DFT results

formula	symmetry	case	functional	result
tetragonal KTaN2	I-42d, #122	(100) slab	DFT (r2SCAN)	surface energy per unit area 1.75 J m⁻²
tetragonal ordered Mg0.25Hg0.75S	I-42m, #121	temperature: 900, bands: hse06, carriers: electrons, doping: 19	perturbation theory (r2SCAN)	electronic contribution to the dielectric constant as entered in AMSET 7.1